Nb2Ir2In (P4/mbm) | PET-OMat-S (machine-learned potential) | lowest optical phonon frequency at Γ (imaginary shown as negative): 41.08 cm-1
Ba3 Cu1 In1 (C2/m, no. 12) | PET-OMAD-S (machine-learned potential) | lowest optical phonon frequency at Γ (imaginary shown as negative): 27.91 cm-1
Al2 O1 Ti6 (P-3m1, no. 164) | SevenNet-0 (machine-learned potential) | lowest optical phonon frequency at Γ (imaginary shown as negative): 24.99 cm-1
C1 N2 V1 Zr2 (Imm2, no. 44) | MACE-MPA-0 (machine-learned potential) | lowest optical phonon frequency at Γ (imaginary shown as negative): 94.11 cm-1
TiAg2 (P6/mmm) | PBEsol | lowest optical phonon frequency at Γ (imaginary shown as negative): 18.24 cm-1
Ca1 La5 Mg4 (P4/mmm, no. 123) | PBEsol | lowest optical phonon frequency at Γ (imaginary shown as negative): 40.52 cm-1
Ga1 Ge1 Sb1 Se1 (P3m1, no. 156) | rVV10 (remark: doubtful: it relaxed to a cell whose proportions differ from the given one's by over 8%) | lowest optical phonon frequency at Γ (imaginary shown as negative): 48.33 cm-1
Al3 Cu7 (C2/m, no. 12) | PET-OMat-S (machine-learned potential) | lowest optical phonon frequency at Γ (imaginary shown as negative): 83.23 cm-1
Hf1 Se1 Ti2 (Cmcm, no. 63) | MACE-MPA-0 (machine-learned potential) | lowest optical phonon frequency at Γ (imaginary shown as negative): 68.32 cm-1
SrAu2In (P63/mmc) | PBEsol | lowest optical phonon frequency at Γ (imaginary shown as negative): 47.58 cm-1
MoCo2 (P63/mmc) | r2SCAN | lowest optical phonon frequency at Γ (imaginary shown as negative): 71.32 cm-1
Fe3Co5 (P3m1) | PBEsol | lowest optical phonon frequency at Γ (imaginary shown as negative): 58.58 cm-1
Cu2 La1 P2 (I4/mmm, no. 139) | PET-MAD-S 1.6 (machine-learned potential) | lowest optical phonon frequency at Γ (imaginary shown as negative): 93.54 cm-1
AsSeCl (P3m1) | rev-vdW-DF2 | lowest optical phonon frequency at Γ (imaginary shown as negative): 106.5 cm-1
Ag1 Cl3 Sn1 (R-3, no. 148) | PBEsol | lowest optical phonon frequency at Γ (imaginary shown as negative): 36.84 cm-1
Rh2AgZn3 (P4/mmm) | PBEsol | lowest optical phonon frequency at Γ (imaginary shown as negative): 96.92 cm-1